DFT results

We ran r2SCAN on HSE06 geometries on a F_O-Hᵢ pair in α-alumina (charge -1, spin 1/2, about C1 symmetry, nucleus: Al with 1 F at 1.82 Å and 5 O at 1.91 to 2.06 Å, 2.66 Å from the atom with the most spin) (remark: this charge is never the stable one; the isotropic part lacks core polarization) and found that its ²⁷Al Fermi contact coupling A_iso is 409 MHz and its ²⁷Al anisotropic hyperfine constant b (A∥ = a + 2b) is 16.3 MHz. When P_Al in w-aluminum nitride (charge +1, spin 1/2, about Cs symmetry, nucleus: Al with 4 N at 1.87 to 1.95 Å, 3.13 Å from the atom with the most spin, mean of 2 alike) is calculated with r2SCAN on HSE06 geometries (remark: this charge is never the stable one; the isotropic part lacks core polarization), the ²⁷Al Fermi contact coupling A_iso is 14.8 MHz and the ²⁷Al anisotropic hyperfine constant b (A∥ = a + 2b) is 1.35 MHz.